- tetragonal InGa2N3 (I-4m2, tetragonal): PET-OMAD-S (machine-learned potential) isotropic average of the lattice thermal conductivity tensor at 300 K 75.60 W/mK, phonon thermal conductivity perpendicular to the c-axis at 300 K 87.57 W/mK, average κ_L at 300 K (isotopically pure) 82.57 W/mK